Crystal & Method & Shortest distance to an P atom at the transition state of the lowest-barrier hop [angstrom] & h$_{TS}$ of the easiest hop (zero at the clean surface's outermost atom) [angstrom] & Bader charge at the transition state of the lowest-barrier hop [e] & Absolute Hirshfeld spin moment of the adatom at the saddle point of the easiest hop [μB] \\
\hline
Sb adatom on bare InP(110) & r2SCAN+rVV10 & 2.72 & 1.24 & 0.19 & 0.35 \\